First-principles data

DFT-r2SCAN gives Rh5AuC4 [No. 164] a formation energy of 0.58 eV per atom.
DFT-r2SCAN gives CsLiMgH4 [No. 11] a formation energy of -0.34 eV per atom.
DFT-r2SCAN gives NbMn4P2 [No. 136] a formation energy of -0.48 eV per atom.
r2SCAN+rVV10 predicts that HfRuTaO7 [No. 13] has a formation energy of -2.59 eV per atom.